Simulation summary

Compound	Symmetry	Case	Functional	Remark	ΔE_f [eV]
Zn₆S₅Se	#156	neutral Vac_S (site 3 of 5), supercell size: 36 atoms, reference: pure elements	PET-MAD-S 1.6+D3(BJ) (machine-learned potential)	-	4.28
Pd₃Li₃Al₂	#25	neutral Li_Al (site 2 of 2), supercell size: 32 atoms, reference: pure elements	DFT-r2SCAN	doubtful: it includes the strain energy of another functional's geometry	0.46